DFT results

L12 FePd3; r2SCAN; volume 14 A^3/atom